Simulation summary

Task: estimate the LAK on r²SCAN geometries result for a Zn atom (bonded to 3 O; to 4 O without the defect; 2.43 Å from the defect) at an O vacancy holding one H (charge -1; as H on metal; the missing O was bonded to 1 In, 1 Ga and 2 Zn; nearest metals Ga at 1.9 Å, Zn at 2.4 Å, Zn at 2.5 Å, In at 2.9 Å and Ga at 3.4 Å) in InGaZnO4 (amorphous, quench rate = 270 K/ps) (remark: such values missed their lab check; a learned potential made the glass; it may ionize in a larger cell; metals trap two of the electrons, and in HSE06 such forms are almost never as stable as charge +1).
Answer: C_Q(⁶⁷Zn) 60.0 MHz